Calculated properties

compound & case & theory & remark & mean internuclear distance r of the bonds taking part in the stretch [angstrom] \\
\hline
otherwise H-passivated Si(001)-(2×1) surface & band of the antisymmetric Ge-H stretch of GeH3 bonded to Ge (2 modes per cell) at the reacting site before the step GeH3* → GeH* + H2(g) (at the two atoms of one dimer (Ge-GeH3 and Ge-H)), 2.4 nm² cell & DFT (PBEsol) & - & 1.536 \\
α-cristobalite SiO$_2$(101) surface with 4.9 single silanol groups per nm² & band of the O-H stretch of hydrogen-bonded OH bonded to Si (the lower in wavenumber of 2 such; one mode per cell) at the reacting site after the step O-H* + Hf(OMe)4 → O-Hf(OMe)3* + MeOH, 1.6 nm² cell & rev-vdW-DF2 & the product may have lower forms & 0.999 \\